We ran RPBE on rescaled r2SCAN geometries on an unsupported (100) film with a thickness of 0.8 nm, made of cubic AuAl2 [Fm-3m, No. 225] (5 atomic layers, both faces Al-terminated) (remark: this method missed its lab check on elements' work functions) and found that its work function is 4.16 eV.

When initially bare Nb(110), after adsorbing 1.1 S per nm² (0.92 nm² cell) is calculated with RPBE//r2SCAN+rVV10 (remark: r2SCAN+rVV10 missed its lab check on level shifts), the work function is 4.50 eV and the change in work function from the unmodified surface is 0.12 eV.

We ran r2SCAN+rVV10 on initially bare Cu(100), after adsorbing 11.8 S per nm² (1.01 nm² cell) (remark: a rebuilt layer, which a real surface needn't reach; this method missed its lab check on level shifts) and found that its work function is 5.44 eV and its change in work function from the unmodified surface is 0.84 eV.

We ran r²SCAN on an unsupported (110) film with a thickness of 5.06 nm, made of cubic NiAl [Pm-3m, No. 221] (25 atomic layers) (remark: this method missed its lab check on elements' work functions) and found that its work function is 4.87 eV.

We ran RPBE on rescaled r2SCAN geometries on a freestanding [010]-oriented nanowire, 0.47 nm in diameter, of orthorhombic PdSi [Pnma, No. 62] (4 atoms per repeat, as Pd2Si2) (remark: this method missed its lab check on elements' work functions; counted from a Fermi level inside its gap) and found that its work function is 4.46 eV.

When a freestanding [2-1-10]-oriented nanowire, 0.58 nm in diameter, of trigonal Pd2Al3 [P-3m1, No. 164] (7 atoms per repeat, as Al4Pd3) is calculated with r²SCAN (remark: this method missed its lab check on elements' work functions), the work function is 4.28 eV.

We ran rev-vdW-DF2 on atomic C adlayer on Ir(100) (1.19 nm² cell) and found that its work function (6.7 per nm²) is 5.70 eV and its mean Bader charge per adsorbate (6.7 per nm²) is -0.59 e.

When Cl-adsorbed Rh(111) (θ = 1.3 Cl/nm², initially adsorbate-free surface) (0.75 nm² cell) is calculated with RPBE//r2SCAN+rVV10 (remark: its electronic state is in doubt; r2SCAN+rVV10 missed its lab check on level shifts; r2SCAN+rVV10's magnetism here may be an artefact), the work function is 4.94 eV and the change in work function from the unmodified surface is -0.05 eV.

When a free-standing 3.07 nm thick (111) film of Al3Sc [Pm-3m] (13 atomic layers, with 3.5 F atoms/nm² adsorbed in an ordered layer on the top face) is calculated with r²SCAN (remark: this method missed its lab check on elements' work functions), the work function (mean of the top and bottom faces) is 4.38 eV.

We ran PBEsol on rescaled r2SCAN geometries on an unsupported (100) film with a thickness of 0.85 nm, made of tetragonal Mo2N [I4_1/amd, No. 141] (4 atomic layers) (remark: this method missed its lab check on elements' work functions) and found that its work function is 4.09 eV.

We ran r²SCAN on an unsupported (112) film with a thickness of 1.83 nm, made of tetragonal Al3Ti [I4/mmm, No. 139] (D022 structure, 8 atomic layers) (remark: this method missed its lab check on elements' work functions; magnetic here, unlike the bulk, perhaps spuriously) and found that its work function is 4.17 eV.

We ran r2SCAN+rVV10 on S-adsorbed Al(100) (θ = 9.4 S/nm², initially adsorbate-free surface) (1.27 nm² cell) (remark: a rebuilt layer, which a real surface needn't reach; this method missed its lab check on level shifts) and found that its work function is 4.78 eV and its change in work function from the unmodified surface is 0.36 eV.

We ran PBEsol on rescaled r2SCAN geometries on an unsupported (100) film with a thickness of 0.45 nm, made of cubic TaC [Fm-3m, No. 225] (2 atomic layers) (remark: this method missed its lab check on elements' work functions) and found that its work function is 3.34 eV.

When an unsupported (0001) film with a thickness of 2.99 nm, made of hexagonal Ru [P6_3/mmc, No. 194] (14 atomic layers, with 7.9 H atoms/nm² adsorbed in an ordered layer on the top face) is calculated with r²SCAN (remark: this method missed its lab check on elements' work functions), the work function (mean of the top and bottom faces) is 5.04 eV.

We ran RPBE on rescaled r2SCAN geometries on a free-standing 0.59 nm diameter [10-10] nanowire of Ti [P63/mmc] (8 atoms per repeat) (remark: this method missed its lab check on elements' work functions; partly reconstructed from the ideal cut) and found that its work function is 3.18 eV.

We ran r²SCAN on an unsupported (0001) film with a thickness of 1.25 nm, made of hexagonal Pd2Si [P-62m, No. 189] (7 atomic layers, both faces Pd/Si-terminated and cut 1.75 Å above the next Pd/Si layer) (remark: this method missed its lab check on elements' work functions) and found that its work function is 4.46 eV.